First-principles data

underdense amorphous InGaZnO4 of density 4.75 g/cm³, O atom (bonded to 1 In and 2 Ga at 1.86 to 2.15 Å), no defects, quench #1 by LAK on r2SCAN geometries (remark: such values missed their lab check; a learned potential made the glass) → ¹⁷O quadrupole coupling C_Q (eQV_zz/h) 4.06 MHz